Computed values

Task: estimate the unimolecular rate theory on ωB97M-V//PBE0-D3(BJ) result for gaseous Al(N(CH3)2)2(dmap) (10 Pa in 100 Pa of N2, dmap: 1-dimethylamino-2-propoxide) (remark: this method missed its lab check on main-group rates).
Answer: log₁₀ of the overall single-step unimolecular decomposition rate (s⁻¹) at 100 °C -11.0, log₁₀ of the overall single-step unimolecular decomposition rate (s⁻¹) at 200 °C -6.0, log₁₀ of the overall single-step unimolecular decomposition rate (s⁻¹) at 300 °C -2.6, log₁₀ of the overall single-step unimolecular decomposition rate (s⁻¹) at 400 °C -0.3 and decomposition temperature at a total one-step unimolecular rate of 0.01 s⁻¹ 325 °C

Q: What does unimolecular rate theory on ωB97M-V//PBE0-D3(BJ) give for gaseous Zn(C2H5)F (10 Pa in 100 Pa N2) (remark: this method missed its lab check on main-group rates)?
A: The log₁₀ of the overall single-step unimolecular decomposition rate (s⁻¹) at 100 °C is -19.6, the log₁₀ of the overall single-step unimolecular decomposition rate (s⁻¹) at 200 °C is -12.7, the log₁₀ of the overall single-step unimolecular decomposition rate (s⁻¹) at 300 °C is -8.1, the log₁₀ of the overall single-step unimolecular decomposition rate (s⁻¹) at 400 °C is -4.8 and the decomposition temperature at a total one-step unimolecular rate of 0.01 s⁻¹ is 515 °C.

Task: estimate the unimolecular rate theory on ωB97M(2)//PBE0-D3(BJ) result for gaseous CH3C(NH)NH2 (10 Pa in 100 Pa N2) (remark: the same calculation in ωB97M-V missed its lab check on main-group rates; faster routes may be missing).
Answer: log₁₀ of the overall single-step unimolecular decomposition rate (s⁻¹) at 100 °C -24.3, log₁₀ of the overall single-step unimolecular decomposition rate (s⁻¹) at 200 °C -16.4, log₁₀ of the overall single-step unimolecular decomposition rate (s⁻¹) at 300 °C -11.2, log₁₀ of the overall single-step unimolecular decomposition rate (s⁻¹) at 400 °C -7.6 and decomposition temperature at a total one-step unimolecular rate of 0.01 s⁻¹ 645 °C

Task: estimate the unimolecular rate theory on r2SCAN-D4//PBE0-D3(BJ) result for gaseous Al(CH3CH(CH2)CH3)2(N(CH3)2) (10 Pa in 100 Pa N2) (remark: the same calculation in ωB97M-V missed its lab check on main-group rates).
Answer: log₁₀ of the overall single-step unimolecular decomposition rate (s⁻¹) at 100 °C -3.4, log₁₀ of the overall single-step unimolecular decomposition rate (s⁻¹) at 200 °C 0.1, log₁₀ of the overall single-step unimolecular decomposition rate (s⁻¹) at 300 °C 2.4, log₁₀ of the overall single-step unimolecular decomposition rate (s⁻¹) at 400 °C 4.1 and decomposition temperature at a total one-step unimolecular rate of 0.01 s⁻¹ 135 °C

Q: What does unimolecular rate theory on CCSD(T)//PBE0-D3(BJ) give for gaseous MoO2(acac)2 (10 Pa in 100 Pa of N2, acac: acetylacetonate) (remark: the same calculation in ωB97M-V missed its lab check on main-group rates)?
A: The log₁₀ of the overall single-step unimolecular decomposition rate (s⁻¹) at 100 °C is -13.4, the log₁₀ of the overall single-step unimolecular decomposition rate (s⁻¹) at 200 °C is -8.0, the log₁₀ of the overall single-step unimolecular decomposition rate (s⁻¹) at 300 °C is -4.4, the log₁₀ of the overall single-step unimolecular decomposition rate (s⁻¹) at 400 °C is -1.9 and the decomposition temperature at a total one-step unimolecular rate of 0.01 s⁻¹ is 395 °C.

Task: estimate the unimolecular rate theory on CCSD(T)//PBE0-D3(BJ) result for gaseous Al(C2H5)2(CH3) (10 Pa in 100 Pa N2) (remark: the same calculation in ωB97M-V missed its lab check on main-group rates).
Answer: log₁₀ of the overall single-step unimolecular decomposition rate (s⁻¹) at 100 °C -6.2, log₁₀ of the overall single-step unimolecular decomposition rate (s⁻¹) at 200 °C -2.2, log₁₀ of the overall single-step unimolecular decomposition rate (s⁻¹) at 300 °C 0.4, log₁₀ of the overall single-step unimolecular decomposition rate (s⁻¹) at 400 °C 2.3 and decomposition temperature at a total one-step unimolecular rate of 0.01 s⁻¹ 205 °C

Task: estimate the unimolecular rate theory on r2SCAN-D4//PBE0-D3(BJ) result for gaseous Al(C2H5)2(CH3O) (10 Pa in 100 Pa of N2) (remark: the same calculation in ωB97M-V missed its lab check on main-group rates).
Answer: log₁₀ of the overall single-step unimolecular decomposition rate (s⁻¹) at 100 °C -6.3, log₁₀ of the overall single-step unimolecular decomposition rate (s⁻¹) at 200 °C -2.3, log₁₀ of the overall single-step unimolecular decomposition rate (s⁻¹) at 300 °C 0.3, log₁₀ of the overall single-step unimolecular decomposition rate (s⁻¹) at 400 °C 2.2 and decomposition temperature at a total one-step unimolecular rate of 0.01 s⁻¹ 210 °C

Q: What does unimolecular rate theory on ωB97M-V//PBE0-D3(BJ) give for gaseous Al(CH3CH(CH2)CH3)2Br (10 Pa in 100 Pa N2) (remark: this method missed its lab check on main-group rates)?
A: The log₁₀ of the overall single-step unimolecular decomposition rate (s⁻¹) at 100 °C is -3.3, the log₁₀ of the overall single-step unimolecular decomposition rate (s⁻¹) at 200 °C is 0.2, the log₁₀ of the overall single-step unimolecular decomposition rate (s⁻¹) at 300 °C is 2.4, the log₁₀ of the overall single-step unimolecular decomposition rate (s⁻¹) at 400 °C is 4.0 and the decomposition temperature at a total one-step unimolecular rate of 0.01 s⁻¹ is 130 °C.